## reaction CH3C* → CH3* + C* on Al/Cu-terminated η2-CuAl(001) (axes b < c < a)
rev-vdW-DF2 results
C–C distance at the transition state (breaking bond): 2.17 angstrom
magnitude of the TS imaginary frequency with the slab atoms held fixed: 439 cm^-1
transition-state net Bader charge of the adsorbate: -2.09 e
zero-point energy correction to the forward activation energy: -0.11 eV